Calculated properties

Task: estimate the r²SCAN+rVV10 result for the (001) surface plane of Ag₄TeSe₅ [I4/m, No. 87].
Answer: surface energy 0.50 J/m²

Q: What does r2SCAN give for the (021) surface plane of scandium oxide (Sc₆O₅) [C2/m, No. 12]?
A: The work function is 3.12 eV.

Q: What does first-order quasi-harmonic phonons in HSE06 (with r²SCAN's k-mesh correction) give for L12 Ni₃Ge?
A: The volume at 300 K with vibrations by HSE06 is 11.14 Å³ per atom and the share of the positive part of the expansion at 300 K that modes with a negative Grüneisen parameter cancel, by HSE06 is 0.00 %.

Q: What does r²SCAN+U give for ZnCr2O4 [Fd-3m] (temperature: 300, grain: 50)?
A: The share of the heat-carrying phonons' scattering that is by four-phonon collisions at 300 K by the Boltzmann equation in r2SCAN+U is 5.0 %, the free path beyond which half of the heat is carried at 300 K by the Boltzmann equation in r2SCAN+U is 249.1 nm and the share of the lattice thermal conductivity in r2SCAN+U at 300 K that is left in grains of 50 nm is 28.2 %.

Task: estimate the r²SCANh result for sodium copper selenide (NaCuSe₂) [P2₁/c, No. 14].
Answer: volume 21.6 Å³ per atom

Q: What does r²SCAN+rVV10 give for the Mg-Zr-Sn compound Mg₂ZrSn [P4/nmm, No. 129]?
A: The spin polarisation of the current, negative for the minority spin is 0.00 %, the root-mean-square Fermi velocity is 5.06 10⁵ m/s, the lowest plasma frequency of any direction is 3.70 eV, the resistivity times mean free path is 16.0 10⁻¹⁶ Ω m², the resistivity times mean free path, along the best axis is 11.8 10⁻¹⁶ Ω m² and the resistivity times mean free path, along the worst axis is 19.5 10⁻¹⁶ Ω m².

Task: estimate the r²SCAN with independent particles and r²SCANh's gap result for Tm₂Te₄O₁₁ [C2/c, No. 15] (gap: own, wavelength: 589, thickness: 500).
Answer: spread of the onset of absorption between polarisations 0.04 eV, absorption coefficient at 589 nm 0.00 per μm, limiting solar efficiency of a film 500 nm thick 0.0 %, electronic permittivity by independent particles 4.36 and Abbe number 27.1

Q: What does Boltzmann equation in r²SCAN give for double perovskite UCaSr₂O₆?
A: The share of the lattice thermal conductivity that is tunnelling between modes at 300 K by the Boltzmann equation in r2SCAN is 12.50 %, the ratio of the best direction's lattice thermal conductivity to the worst's at 300 K by the Boltzmann equation in r2SCAN is 1.18, the lattice thermal conductivity in its worst direction at 300 K by the Boltzmann equation in r2SCAN is 2.73 W/(m K), the mean width of the phonons, as a share of their frequency, in r2SCAN at 300 K is 3.4 % and the mean lattice thermal conductivity in r2SCAN at 300 K is 2.96 W/(m K).

Q: What does r2SCAN give for Y4Zr3O12 [P1]?
A: The bulk modulus is 176 GPa.

Q: What does HSE06 give for barium dysprosium sulfide (BaDy₂S₄) [I4₁/amd, No. 141] (remark: 4f levels left out)?
A: The computed least direct gap is 3.05 eV and the computed band gap with spin-orbit coupling is 2.99 eV.

Q: What does r²SCAN+rVV10 give for nickel rhodium germanide (NiRhGe) [Pnma, No. 62]?
A: The net moment is 0.00 μB per atom.

Q: What does HSE06 give for stannite silver zinc tin sulfide (temperature: 300)?
A: The lattice thermal conductivity along c at 300 K by the Boltzmann equation in HSE06 is 1.69 W/(m K).

Q: What does r²SCAN+U give for calcium manganese iron oxide (Ca₄MnFe₃O₁₀) [P2₁/c, No. 14]?
A: The shear modulus is 58 GPa and the Young's modulus is 151 GPa.

Q: What does r²SCAN+rVV10 give for TiGeTe₆ [C2/m, No. 12]?
A: The energy of formation is -0.34 eV per atom.

Q: What does r2SCAN give for the (001) surface plane of Pd-Cu compound Pd₄Cu₃ [C2/m, No. 12]?
A: The surface energy is 1.84 J/m².

Task: estimate the r2SCAN result for Cu₂B₂SeS₃ [C2, No. 5].
Answer: depth of absorption at 30.4 nm by TDDFT 51.0 nm, depth of absorption at 58.4 nm by TDDFT 11.2 nm, reflectance at 30.4 nm by TDDFT 0.44 % and reflectance at 58.4 nm by TDDFT 17.9 %

Task: estimate the r²SCAN+rVV10 result for SrMo₂O₁₂As₂ [P2₁/c, No. 14].
Answer: shear modulus 34 GPa and Young's modulus 87 GPa

Task: estimate the r2SCAN result for NaInW2O8 [P2/c].
Answer: lattice thermal conductivity in its best direction at 300 K by the Boltzmann equation in r2SCAN 5.45 W/(m K)

Q: What does r²SCAN+rVV10 give for strontium niobium oxide (Sr₂NbO₄) [I4/mmm, No. 139]?
A: The density is 5.44 g/cm³, the energy above competing phases is 22 meV/atom, the cohesive energy is 6.25 eV/atom and the states at Fermi level is 0.23 per eV per atom.

Task: estimate the r2SCAN result for the Zr-V-Fe compound Zr₃VFe₈ [R3m, No. 160].
Answer: volume 14.4 Å³ per atom

Q: What does r2SCAN give for hafnium palladium phosphide (Hf₂Pd₃P₃) [Pnma, No. 62]?
A: The bulk modulus is 143 GPa.

Q: What does r2SCAN give for Zr3C2N [P-3m1]?
A: The shear modulus is 182 GPa and the Young's modulus is 436 GPa.

Task: estimate the r²SCAN+rVV10 result for gamma-barium pentafluoroaluminate.
Answer: largest acousto-optic figure of merit for longitudinal sound 2.27 10⁻¹⁵ s³/kg, largest Brillouin figure n⁷p²/ρv 47.1 10⁻⁹ m² s/kg, change of the mean refractive index with pressure 5.55 10⁻³ per GPa and largest stress-optic coefficient 1.76 per TPa

Task: estimate the r²SCAN, for the best-conducting or the mean polarisation result for gallium niobium sulfide (GaNb₄S₈) [F4̄3m, No. 216] (remark: above a zero of ε1 at 0.52 eV that is too damped to count).
Answer: energy of the lowest plasmon for the best-conducting or the mean polarisation 21.03 eV